Computed values

[ωB97M-V//ωB97X-D3(BJ)] gas-phase dissociation SiEt(OMe)2 → Si(OMe)2 + C2H5 (remark: not checked against measurements): bond dissociation energy at 0 K = 1.37 eV